With rev-vdW-DF2, we obtain for I at the Te position (ITe) in a sheet of Ga2S2Te (1 out of 12) (remark: doubtful: it includes the strain energy of another functional's geometry) a substitution energy of -0.85 eV.

Calculations on Na2CdSiSe4 (space group I-42m) with PET-MAD-S 1.6 (machine-learned potential) yield an elastic constant C44 of 11.50 GPa, a Poisson's ratio (Hill average) of 0.293, a longitudinal speed of sound in a polycrystal of 3.352 km/s, a transverse speed of sound in a polycrystal of 1.813 km/s and an elastic Debye temperature of 209.5 K.

With HISS, we obtain for the (110) surface of Cs2RbFeF6 (space group Fm-3m) (9.7 Å film) an electron affinity of 2.17 eV.

Calculations on C at the O position (CO) (3-fold site) in MgRh2BiO6 (space group R3, no. 146) (1 out of 24) with hybrid DFT (HSE06) (remark: doubtful: the cells may differ in a second way, such as a distortion that only some of them made, so their differences needn't come from the stated change) yield a substitution energy of 4.22 eV.

Calculations on Bi substituting for Se (next to 1 Sn and 2 Ta) in a sheet of TaSnSSe3 (4.17% Bi) with AM05 yield a density of states within about 0.4 eV of the Fermi level of 0.279 states/eV per atom.

Calculations on KNaAuAsO4 (space group I-4, no. 82) with optB86b-vdW yield a theoretical band gap of 0.30 eV.

Calculations on a (101)-oriented surface of L10 VIr (space group P4/mmm, no. 123) (13.1 Å thick film) with DFT (r2SCAN) yield a work function of 4.54 eV.

Calculations on P at the S position (PS) in a sheet of NbS2H (1 out of 18) with DFT (r2SCAN) (remark: doubtful) yield an ionization energy of 6.84 eV.

Calculations on Ag2AsS3 (space group Imm2, no. 44) with DFT-PBEsol yield a shear modulus (Hill average) of 14.88 GPa, a Young's modulus (Hill average) of 41.13 GPa, a Poisson's ratio (Hill average) of 0.383, a longitudinal speed of sound in a polycrystal of 3.980 km/s, a transverse speed of sound in a polycrystal of 1.736 km/s and an elastic Debye temperature of 209.3 K.

With DFT-PBEsol, we obtain for Mn at the Ti position (MnTi) (3-fold site) in Hf2Ti3N4 (space group P-3m1, no. 164) (1 out of 12) (remark: doubtful) a net spin moment of the cell of 1.629 μB.

With r2SCAN+D3(BJ), we obtain for a (010)-oriented surface of Y6Au5Sn (space group Cmmm, no. 65) (15.2 Å thick film) a surface energy of 1.25 J/m2.

With DFT (LDA), we obtain for a neutral Mg-on-Zn antisite defect (MgZn) in Mg2Cd2ZnTe5 (space group Cm, no. 8) (40-atom supercell, elemental reference states) (remark: doubtful: it includes the strain energy of another functional's geometry) a formation energy of -1.17 eV.

Calculations on BaSr3Ta4Ir4 (space group I4mm, no. 107) with PET-MAD-S 1.6 (machine-learned potential) yield a volume of 26.3 Å³/atom.

With hybrid DFT (HSE06), we obtain for Ba at the Zr position (BaZr) in t-zirconium(IV) oxide (1 out of 16) a mean distance from the doped site to its 4 nearest neighbours of 2.569 Å and a change in volume per atom of 3.651 %.

With DFT-PBEsol, we obtain for ScRuNiZn (space group F-43m, no. 216) a lowest optical phonon at the zone centre (negative if imaginary) of 159.7 cm⁻¹.

With MS-B86bl, we obtain for Pb at the Co position (PbCo) in Ta2Co (space group I4/mcm, no. 140) (1 out of 8) a density of states within about 0.4 eV of the Fermi level of 0.905 states/eV per atom.

Calculations on SnGe7 (space group C2/m, no. 12) with r2SCAN+rVV10 yield a density of states within about 0.4 eV of the Fermi level of 0.034 states/eV per atom.

With HISS+SOC, we obtain for SrCoO6At (space group P312, no. 149) a theoretical smallest direct gap of 3.944 eV.

With DFT-PBEsol, we obtain for the (110) surface of WIr2In (space group P4/mmm) (4.0 Å film) a work function of 4.77 eV.

Calculations on a (010)-oriented surface of FeAsSe (space group P2_1/c, no. 14) (11.6 Å thick film) with DFT-PBEsol yield a surface energy of 1.32 J/m2.

With DFT-PBEsol, we obtain for MgCdTe2 (space group I-42d, no. 122) a formation energy of -0.60 eV/atom.

Calculations on Te substituting for P (site 10 of 10) in SrSi7P10 (space group P1) (2.5% Te) with DFT (r2SCAN) yield a lattice constant a of 6.185 Å, a lattice constant b of 8.129 Å, a lattice constant c of 8.212 Å, a mean distance from the doped site to its 3 nearest neighbours of 2.592 Å and a change in volume per atom of 0.694 %.

With DFT (r2SCAN), we obtain for Ta substituting for Cu in stannite Cu2HgGeS4 (space group I-42m) (1 in 8) a lattice constant a of 5.469 Å, a lattice constant c of 11.12 Å, a mean distance from the doped site to its 4 nearest neighbours of 2.313 Å and a change in volume per atom of 4.436 %.

With DFT-PBEsol, we obtain for Hf4CN3 (space group C2/m) a density of states within about 0.4 eV of the Fermi level of 0.263 states/eV per atom.

Calculations on a free-standing 2D crystal of SbSeCl with HISS+SOC (remark: doubtful) yield an ionization energy of 6.51 eV.

Calculations on WRhPt (space group Imm2, no. 44) with OFR2 yield a theoretical band gap of 0.00 eV.

With PBEsol+DMFT, we obtain for Co at the Fe position (CoFe) in Ti2MnFePt2Al2 (space group P-4m2, no. 115) (1 out of 4) a largest lasting moment of a d shell in the paramagnet of 1.075 μB and a largest instantaneous moment of a d shell of 1.883 μB.

Calculations on Ta2CoAl3 (space group P6_3/mmc, no. 194) with PET-OMat-S (machine-learned potential) yield a bulk modulus of 164 GPa.

Calculations on TaNbPd12Zn2 (space group I4/mmm) with HISS yield a theoretical band gap of 0.00 eV.

Calculations on V4CuAgGa2 (space group Pm, no. 6) with vdW-DF2 yield a volume of 15.5 Å³/atom.

With MACE-MPA-0 (machine-learned potential), we obtain for a (100)-oriented surface of Ti2TaNbN4 (space group I4/mmm, no. 139) (10.8 Å thick film) a surface energy of 1.11 J/m2.

Calculations on a neutral Cd vacancy (site 2 of 2) in Cd2HgS3 (space group P63mc) (36-atom cell, from the pure elements) with DFT-PBEsol (remark: doubtful) yield a formation energy of 3.80 eV.